Computed values

Gd$_2$Ni$_8$GaGe [Immm] was studied in HSE06 (remark: doubtful: it includes the strain energy of another functional's geometry), where its formation energy per atom equals -0.4 eV/atom.